Crystal	Symmetry	System	Method	Ballistic conductance per unit area across the (0001) plane [×10¹⁵ S/m²]	Ballistic conductance per unit area across the (10-10) plane [×10¹⁵ S/m²]	Ballistic conductance per unit area across the (11-20) plane [×10¹⁵ S/m²]	Ballistic conductance per unit area across the (10-11) plane [×10¹⁵ S/m²]
Al5W	P6322	cell and coordinates from the r²SCAN meta-GGA	hybrid DFT (HSE06)	0.273	0.311	0.316	0.298